Simulation summary

| Crystal | Symmetry | Case | Theory | Density of states within about 0.2 eV of the Fermi level [states/eV per atom] |
|---|---|---|---|---|
| Al2Cu4HfSr | P-6m2, no. 187 | at the lattice parameters of CaHfCu4Al2 | r2SCAN+SOC | 0.455 |
| InGa2 | Fd-3m | on the lattice of MgGa2 | r2SCAN | 0.369 |